DFT results

1. F⁻-assisted Ge–Si bond oxidation by H2O2 in water for the GeH(SiH3)(OH)-SiH3 cluster model of SiGe, 3 further explicit waters, etchant at 1 mol/L, its parts already together, multistep oxidation: ωB97M-V/SMD//B3LYP-D4 (remark: this method missed its lab check) product complex (PC) electronic energy relative to infinitely separated reactants -491.0 kJ mol⁻¹
2. Si–Ge bond oxidation reaction between SiH2(OH)-GeH3 (cluster representation of SiGe) and the aqueous H2O2/HF system, 3 further explicit waters, etchant at 1 mol/L, its parts already together, multistep oxidation: ωB97M-V/SMD//B3LYP-D4 (remark: this method missed its lab check; ωB97M-V's barriers for Ge and SiGe are far above those from measured etch rates) gas-phase electronic energy component of the Gibbs free energy of activation at 25 °C 25.8 kJ mol⁻¹, continuum solvation term of the activation Gibbs energy ΔG‡ at 25 °C 12.9 kJ mol⁻¹, zero-point energy contribution to the Gibbs free energy of activation at 25 °C -0.8 kJ mol⁻¹, ΔH_therm contribution to ΔG‡(25 °C) -0.3 kJ mol⁻¹, −TΔ‡S (25 °C) 51.5 kJ mol⁻¹
3. pristine Ir(111) slab, band of the bend of IrH bonded to 9 Ir (the lower in wavenumber of 2 such; one mode per cell) at the reacting site after the step H2O → OH* + H* (H2O dissociates at a bond to H), 1.0 nm² cell: rev-vdW-DF2 (remark: such values missed their lab check in r2SCAN+rVV10; the product may have lower forms) harm. freq. 381 cm⁻¹
4. the gas-phase reaction [InMe2(OiPr)]2 → 2 InMe2(OiPr): a collision-limit estimate on r2SCAN-D4//PBE0-D3(BJ) (remark: not checked against measurements) upper-limit estimate of log10(k∞ / s⁻¹) at T = 200 °C -2.0, upper-limit estimate of log10(k∞ / s⁻¹) at T = 300 °C 2.1